Calculated properties

formula  case  method  remark  ¹⁷O C_Q [MHz]  quadrupolar asymmetry parameter η$_{Q}$
low-density non-crystalline InGaZnO$_{4}$ (mass density 5.53 g/cm³)  O atom (bonded to 4 In at 2.20 to 2.23 Å), no defects, quench #5  r²SCAN  such values missed their lab check; a learned potential made the glass  -1.69  0.81